Computed values

Task: estimate the PBEsol, Reuss's bound at 300 K result for SrGa<sub>2</sub>B<sub>2</sub>O<sub>7</sub> (No. 63).
Answer: B<sub>R</sub> (300 K, PBEsol) 82 GPa